Calculated properties

Si dangling-bond defect with one Si-O and two Si-Si back bonds near the interface between the HfO2/SiO2 gate dielectric and Si(001) (model 2), depth 0.6 Å in the Si, upper (001) face against SiO2, interface 1; r2SCAN (remark: one site in one model; the same calculation in HSE06 failed its lab check); effective correlation energy U (negative for negative-U behavior), charge state 0 0.87 eV
interstitial H near the interface of amorphous HfO2 on amorphous SiO2, 2.5 Å into the amorphous SiO2 from interface 2, bonded to 1 O at charge +1, bonded to 1 Si at charge -1; HSE06 (remark: one site in one model; includes a wider rearrangement of the stack; the H stays a proton, with its electrons on the stack's own atoms; not converged with the cell's size; this method missed its lab check); effective correlation energy U (negative for negative-U behavior), charge state 0 -2.54 eV
interstitial oxygen in amorphous indium zinc oxide (In:Zn = 1:5), at a site where it rests at charge 0 as a peroxide ion, with O bonded to Zn at 1.99 Å, In at 2.21 Å, and O bonded to Zn at 2.03 Å, In at 2.20 Å, In at 2.47 Å; r2SCAN (remark: a learned potential made the glass; not checked against measurements, and a related check on crystals missed; a single hole may be bound too weakly; one site in one model; includes a lasting rearrangement of the glass); correlation energy U including structural relaxation -0.20 eV
self-trapped holes (a peroxide at charge +2) in amorphous In-Ga-Zn oxide (In:Ga:Zn = 3:1:2), on atoms within a few Å of an O site at the top of the valence band, originally bonded to Zn at 1.95 Å, Zn at 2.00 Å, In at 2.08 Å, Zn at 2.39 Å; HSE06 (relaxed in HSE06) (remark: a learned potential made the glass; not checked against measurements, and a related check on crystals missed; one site in one model); correlation energy U including structural relaxation -1.24 eV
interstitial hydrogen near the interface between amorphous Al2O3 and bixbyite In2O3(001), 4.9 Å inside a-Al2O3 from interface 2, coordinated by 1 O (q = +1) or 2 Al (q = -1); r2SCAN (remark: one site in one model; the same calculation in HSE06 missed its lab check); effective correlation energy U (negative for negative-U behavior), charge state 0 -2.68 eV
interstitial O2 molecule in a-GaZnO with Ga:Zn = 1:2, adjacent to a void, where the charge 0 state is a triplet O2 molecule with no metal bound to either O; HSE06 (remark: a learned potential made the glass; not checked against measurements, and a related check on crystals missed; one site in one model; includes a lasting rearrangement of the glass); correlation energy U including structural relaxation 0.24 eV
nitrogen substituting for oxygen in amorphous InGaZnO4 with a low density of 4.75 g/cm³, O site, first coordination shell in the undefected structure: 2 Ga (1.86, 1.89 Å) + 1 In (2.23 Å); DD-PBE0 (remark: a learned potential made the glass; not checked against measurements, and a related check on crystals missed; a single hole may be bound too weakly; one site in one model; includes a lasting rearrangement of the glass); correlation energy U including structural relaxation -0.45 eV
a-InGaZnO (In:Ga:Zn = 1:4:1) with one O atom replaced by N, at the oxygen position bound to gallium at 1.82, 2.03 and 2.18 Å and to indium at 2.34 Å before defect formation; DD-PBE0 (remark: a learned potential made the glass; not checked against measurements, and a related check on crystals missed; a single hole may be bound too weakly; one site in one model); correlation energy U including structural relaxation -0.01 eV